DFT results

At the r²SCAN level, A15 AuNb₃ shows an average partial charge on niobium by Bader partitioning of 0.59 e and an average partial charge on gold by Bader partitioning of -1.77 e.

According to r²SCAN, Rh₂LaAsP (P4/nmm, tetragonal) has an average partial charge on lanthanum by Bader partitioning of 1.59 e, an average partial charge on rhodium by Bader partitioning of -0.41 e, an average partial charge on arsenic by Bader partitioning of -0.41 e and an average partial charge on phosphorus by Bader partitioning of -0.37 e.

At the r²SCAN level, AuYSi₃ (P2/m, monoclinic) shows an average partial charge on yttrium by Bader partitioning of 1.72 e, an average partial charge on gold by Bader partitioning of -1.38 e and an average partial charge on silicon by Bader partitioning of -0.11 e.

According to r²SCAN, Pd₂NiSr₂ (Immm, orthorhombic) has an average partial charge on strontium by Bader partitioning of 1.29 e, an average partial charge on nickel by Bader partitioning of -0.48 e and an average partial charge on palladium by Bader partitioning of -1.05 e.

At the r2SCAN+U level, VNbO₄ (P2₁/c, monoclinic) shows an average partial charge on niobium by Bader partitioning of 2.91 e, an average partial charge on vanadium by Bader partitioning of 2.00 e and an average partial charge on oxygen by Bader partitioning of -1.23 e.

At the r²SCAN level, IrCr₂B₂ (Cmcm, orthorhombic) shows an average partial charge on chromium by Bader partitioning of 0.97 e, an average partial charge on iridium by Bader partitioning of -0.90 e and an average partial charge on boron by Bader partitioning of -0.52 e.

According to r²SCAN, Sr3Ga3SbSi2O14 (P321) has an average partial charge on strontium by Bader partitioning of 1.68 e, an average partial charge on gallium by Bader partitioning of 1.98 e, an average partial charge on antimony by Bader partitioning of 3.09 e, an average partial charge on silicon by Bader partitioning of 3.30 e and an average partial charge on oxygen by Bader partitioning of -1.48 e.

According to r²SCAN, MgAu6Ga (P4/mmm) has an average partial charge on magnesium by Bader partitioning of 1.65 e, an average partial charge on gold by Bader partitioning of -0.39 e and an average partial charge on gallium by Bader partitioning of 0.67 e.

At the r2SCAN+rVV10 level, Cu₂KCsI₄ (I222, orthorhombic) shows an average partial charge on cesium by Bader partitioning of 0.80 e, an average partial charge on potassium by Bader partitioning of 0.84 e, an average partial charge on copper by Bader partitioning of 0.30 e and an average partial charge on iodine by Bader partitioning of -0.56 e.

According to r²SCAN, Hg₂HF₆ (C2/m, monoclinic) has an average partial charge on mercury by Bader partitioning of 1.53 e, an average partial charge on hydrogen by Bader partitioning of 0.74 e and an average partial charge on fluorine by Bader partitioning of -0.63 e.

According to r2SCAN+rVV10, BiGa₄As₃ (Amm2, orthorhombic) has an average partial charge on gallium by Bader partitioning of 0.64 e, an average partial charge on bismuth by Bader partitioning of -0.36 e and an average partial charge on arsenic by Bader partitioning of -0.73 e.

According to r²SCAN, IrLuGe (Pnma, orthorhombic) has an average partial charge on lutetium by Bader partitioning of 1.68 e, an average partial charge on iridium by Bader partitioning of -1.47 e and an average partial charge on germanium by Bader partitioning of -0.21 e.

According to r2SCAN+rVV10, SnY₄SbN (Cmcm, orthorhombic) has an average partial charge on yttrium by Bader partitioning of 1.59 e, an average partial charge on tin by Bader partitioning of -2.26 e, an average partial charge on antimony by Bader partitioning of -2.08 e and an average partial charge on nitrogen by Bader partitioning of -2.00 e.

According to r²SCAN, PtIrTi₂ (P4/mmm, tetragonal) has an average partial charge on titanium by Bader partitioning of 1.47 e, an average partial charge on iridium by Bader partitioning of -1.43 e and an average partial charge on platinum by Bader partitioning of -1.52 e.

At the r²SCAN level, Mn2Pt5Ge (Pbam) shows an average partial charge on manganese by Bader partitioning of 1.09 e, an average partial charge on platinum by Bader partitioning of -0.57 e and an average partial charge on germanium by Bader partitioning of 0.66 e.

At the r2SCAN+U level, Ag2Fe(BO3)2 (P-1) shows an average partial charge on silver by Bader partitioning of 0.85 e, an average partial charge on iron by Bader partitioning of 2.02 e, an average partial charge on boron by Bader partitioning of 2.41 e and an average partial charge on oxygen by Bader partitioning of -1.42 e.

According to r2SCAN+rVV10, C₆H₁₉N₇O₄ (P1̄, triclinic) has an average partial charge on carbon by Bader partitioning of 1.37 e, an average partial charge on hydrogen by Bader partitioning of 0.33 e, an average partial charge on oxygen by Bader partitioning of -1.29 e and an average partial charge on nitrogen by Bader partitioning of -1.34 e.

At the r²SCAN level, Ca2Rh4PdAs3 (P-4m2) shows an average partial charge on calcium by Bader partitioning of 1.43 e, an average partial charge on rhodium by Bader partitioning of -0.45 e, an average partial charge on palladium by Bader partitioning of -0.31 e and an average partial charge on arsenic by Bader partitioning of -0.25 e.

At the r2SCAN+rVV10 level, Pa₂O₂SeS₂ (R3̄m, rhombohedral) shows an average partial charge on protactinium by Bader partitioning of 2.59 e, an average partial charge on oxygen by Bader partitioning of -1.20 e, an average partial charge on selenium by Bader partitioning of -0.99 e and an average partial charge on sulfur by Bader partitioning of -0.90 e.

At the r²SCAN level, AlIrTh (P6̄2m, hexagonal) shows an average partial charge on thorium by Bader partitioning of 1.66 e, an average partial charge on iridium by Bader partitioning of -2.97 e and an average partial charge on aluminum by Bader partitioning of 1.31 e.

According to r²SCAN, Ga₄RhGd₂Ge₂ (I4/mmm, tetragonal) has an average partial charge on gadolinium by Bader partitioning of 1.43 e, an average partial charge on rhodium by Bader partitioning of -1.10 e, an average partial charge on gallium by Bader partitioning of 0.18 e and an average partial charge on germanium by Bader partitioning of -1.25 e.

At the r2SCAN+rVV10 level, C₁₀H₁₁BrN₃O₃Re (P1̄, triclinic) shows an average partial charge on rhenium by Bader partitioning of 1.52 e, an average partial charge on carbon by Bader partitioning of 0.47 e, an average partial charge on oxygen by Bader partitioning of -1.21 e, an average partial charge on nitrogen by Bader partitioning of -1.04 e, an average partial charge on hydrogen by Bader partitioning of 0.11 e and an average partial charge on bromine by Bader partitioning of -0.62 e.

At the r²SCAN level, Rh₈NiLa₃ (R3̄m, rhombohedral) shows an average partial charge on lanthanum by Bader partitioning of 1.44 e, an average partial charge on nickel by Bader partitioning of -0.26 e and an average partial charge on rhodium by Bader partitioning of -0.51 e.

At the r²SCAN level, CoFeHf₄P₂ (Pm, monoclinic) shows an average partial charge on hafnium by Bader partitioning of 1.50 e, an average partial charge on iron by Bader partitioning of -1.21 e, an average partial charge on cobalt by Bader partitioning of -1.44 e and an average partial charge on phosphorus by Bader partitioning of -1.68 e.

At the r2SCAN+U level, NpCs₂I₅Br (I4mm, tetragonal) shows an average partial charge on cesium by Bader partitioning of 0.87 e, an average partial charge on neptunium by Bader partitioning of 1.97 e, an average partial charge on iodine by Bader partitioning of -0.61 e and an average partial charge on bromine by Bader partitioning of -0.65 e.

According to r²SCAN, ZnPt₃Mn (C2/c, monoclinic) has an average partial charge on manganese by Bader partitioning of 1.04 e, an average partial charge on platinum by Bader partitioning of -0.56 e and an average partial charge on zinc by Bader partitioning of 0.64 e.

According to r²SCAN, Co₅Fe₂Hf₂ (Fmmm, orthorhombic) has an average partial charge on hafnium by Bader partitioning of 1.57 e, an average partial charge on iron by Bader partitioning of -0.22 e and an average partial charge on cobalt by Bader partitioning of -0.54 e.

According to r²SCAN, NaAuI₄O₁₂ (P2₁/c, monoclinic) has an average partial charge on sodium by Bader partitioning of 0.90 e, an average partial charge on gold by Bader partitioning of 1.30 e, an average partial charge on iodine by Bader partitioning of 2.69 e and an average partial charge on oxygen by Bader partitioning of -1.08 e.

According to r²SCAN, AuPt₃La₄ (Pmm2, orthorhombic) has an average partial charge on lanthanum by Bader partitioning of 1.51 e, an average partial charge on platinum by Bader partitioning of -1.56 e and an average partial charge on gold by Bader partitioning of -1.36 e.

At the r²SCAN level, Al₆Zn₂Pd (Immm, orthorhombic) shows an average partial charge on palladium by Bader partitioning of -3.76 e, an average partial charge on zinc by Bader partitioning of -2.50 e and an average partial charge on aluminum by Bader partitioning of 1.46 e.

According to r2SCAN+rVV10, C₁₈H₂₀O₂ (P1̄, triclinic) has an average partial charge on carbon by Bader partitioning of 0.04 e, an average partial charge on hydrogen by Bader partitioning of 0.08 e and an average partial charge on oxygen by Bader partitioning of -1.21 e.

According to r²SCAN, Mg₄Ca₅ (I4/mmm, tetragonal) has an average partial charge on calcium by Bader partitioning of 1.07 e and an average partial charge on magnesium by Bader partitioning of -1.10 e.